| formula | space group | system | functional | remark | result |
|---|---|---|---|---|---|
| free-standing (-101) slab of monoclinic (P21/c) HfO2 with 8 cation layers | - | H2O coverage of 3 per 35 Å² on each side | one-shot HSE06 on r2SCAN+rVV10 orbitals and geometries | not checked against measurements; sensitive to the arrangement of H; the k-mesh can miss a band edge | electron affinity from the bulk CBM, averaged over both surfaces 1.29 eV |
| fluorinated α-Al2O3(1-102), with 8.2 terminal F and 8.2 bridging F per nm² | - | band of the Al-F stretch of F bonded to Al (the higher in wavenumber of 2 such; one mode per cell), lateral cell size 1.2 nm² | r2SCAN+rVV10 | - | avg. bond length (stretching bonds) 1.625 Å; interatomic force constant along the bond axis, from the Cartesian Hessian 31.3 eV/Å² |
| 2H-S2W | - | H interstitial defect paired with Ta replacing W (H_i–Ta_W), 2H polytype, at the measured lattice, charge 0, atom: S with 2 W at 2.41 Å and 1 Ta at 2.42 Å, 2.4 Å from the defect | r2SCAN ΔSCF | such values missed their lab check, which had only other elements | S 2p core-level binding energy shift from the defect-free crystal -0.25 eV; initial-state S 2p binding-energy shift with respect to the pristine crystal -0.28 eV; screening contribution to the S 2p binding-energy shift with respect to the pristine crystal 0.03 eV |
| AlNi | Pm-3m | randomly placed Ar atoms on Al sites, Al-site fraction 6%, overall site fraction 2.8/100 | r2SCAN on PBEsol geometries | many defects may have changed form on relaxing | approximate Ni share of the projected DOS at the Fermi level 91 %; approximate Al share of the projected DOS at the Fermi level 8 %; approximate Ar share of the projected DOS at the Fermi level 1 % |
| surface reaction CH3CH2OH(ads) → CH3CHOH(ads) + H(ads) on Cp-covered Ru(0001) (1.9 Cp nm⁻²) | - | simulation cell of 1.59 nm² in the surface plane | harmonic transition-state theory on RPBE//rev-vdW-DF2 | any barrier to entering the layer is left out | base-10 logarithm of the reaction probability per incident gas molecule at 300 °C, if not blocked by the layer -14.0 |
| CH2C(CH)N on the θ-CuAl2(101) surface terminated by Al and Cu | - | - | RPBE//rev-vdW-DF2 | the same calculation in rev-vdW-DF2 missed its lab check | reaction energy to form it from the gases CH4, NH3 and H2 4.72 eV |
| Ge | - | S-vacancy complex (V_Ge–S_Ge), at the measured lattice, charge +1, spin 1/2, about Cs symmetry, nucleus: Ge with 4 Ge at 2.45 to 2.46 Å, 4.16 Å from the atom with the most spin | DFT-HSE06 | probably depends on the cell's size; sensitive to the k-mesh; rough, as it's sensitive to the k-mesh; the isotropic part lacks core polarization | isotropic ⁷³Ge hyperfine constant -6.05 MHz; anisotropic ⁷³Ge hyperfine coupling constant b (A∥ = a + 2b) -2.17 MHz |
| amorphous SiO2 with 4.1 OH per nm² | - | reaction O-H* + O-SiI3* → (O)2SiI2* + HI (later ligand exchange; following O-H* + SiI4 → O-SiI3* + HI; the grafted Si is bonded to one O of the surface), 1.45 nm² cell | HSE06-D3(BJ)//r2SCAN+rVV10 | not checked against measurements; one patch of a glass that a learned potential made | reaction energy including product desorption 0.58 eV; ΔE_rxn (adsorbed products, before desorption) 0.13 eV; energy of desorption of the gaseous product 0.46 eV |
| HCl-mediated aqueous cleavage of the Hf-O bond, doped/mixed HfO2 cluster model Hf(OH)3-OTi(OH)3 | - | 3 extra explicit H2O, [etchant] = 1 M (pre-associated), not the lowest path found, metal first coordinates the incoming group | ωB97M-V/SMD//B3LYP-D4 | this method missed its lab check; the metal has fewer neighbors than in many solids, so may react far more easily than its film; the metal may hold too few waters; ωB97M-V's barriers on metals are below measured ones; forms with a further bridge, which can be much lower, were left out | Gibbs free energy barrier at 25 °C (largest rise from the reactants or any preceding minimum) 65.4 kJ/mol |
| polar orthorhombic Hf0.5Zr0.5O2 (space group 29) with cation-site Sr at 6.25% and compensating O vacancies on 3.12% of the O sublattice | - | lattice-matched to the polar phase's (001) plane under -2% biaxial strain, own minimum-energy orientation, cation disorder from a single Hf15Zr15Sr2O62 SQS | r2SCAN+rVV10 | not checked against measurements | energy above the polar Pca2_1 film -23.7 meV per formula unit |
| non-crystalline Ga-Zn oxide of metal composition Ga:Zn = 1:5 | - | O atom (bonded to 1 Ga and 3 Zn at 1.89 to 2.25 Å), no defects, quench #3 | LAK on r2SCAN geometries | such values missed their lab check; a learned potential made the glass; the sign means little, as η is near 1 | oxygen-17 quadrupolar coupling C_Q -2.68 MHz |
| aqueous cleavage of the Ge-Ge bond of Ge(OH)-Ge at a corner of a ten-atom germanium cage capped with H, as on a (111) face (a cluster model of germanium), by HF2⁻ | - | plus 3 explicit H2O, etchant conc. 1 M, proceeding associatively | PBE0-D3(BJ)/SMD//B3LYP-D4 | this method missed its lab check; no saddle was found, so a constrained structure stands in for it | Gibbs free energy of TS2 (Ge–Ge cleavage and H transfer) relative to the separated reactants at 25 °C 122.6 kJ/mol |
| diffusion of the pair of substitutional B and a vacancy on Si sites along the Σ5 (310)[001] symmetric tilt grain boundary in fluorite NiSi2 | - | - | DFT-r2SCAN | not checked against measurements; a lower path may exist | diffusion barrier along [001] 1.87 eV |
| Co | P63/mmc | step along [1-210] (that of faces tilted towards (10-10)) on the (10-11) surface, unreconstructed, terrace ending in a close pair of planes, one layer high, from the vicinal (40-43) surface with terraces 17.0 Å wide, lowest-energy edge termination in PBEsol, whose least coordinated atom is Co with 8 neighbours | RPBE on rescaled PBEsol geometries | such dipoles came out smaller than the few measured ones | electric dipole moment of one repeat length of step (positive for work function change ΔΦ < 0) 0.021 D |
| anatase (O2Ti) | - | Cu replacing Ti (Cu_Ti), net magnetization 4 μB (q = +1), 3 μB (q = 0) | DD-r2SCAN | the same atoms are lower as another defect; such values missed their lab check | energy of the effective phonon mode at charge +1, 1D configuration coordinate for the +1/0 transition 36 meV; E_rel (q = 0, from the q = +1 geometry) 1.14 eV; Huang–Rhys S of the final charge state 0 after a vertical transition at the geometry of charge state +1 26; energy of the effective phonon mode at charge 0, 1D configuration coordinate for the +1/0 transition 38 meV; PL FWHM (0 K, electron capture, initial charge +1) 0.52 eV |
| diamond (C) | - | Pt on a lattice site (Pt_C), net magnetization 2 μB (q = 0), 3 μB (q = -1), metastable geometry for q = 0 | DFT-r2SCAN | - | ΔQ (0/-1) 1.10 amu^½ Å; peak atomic displacement for the 0/-1 charge-state pair 0.09 Å |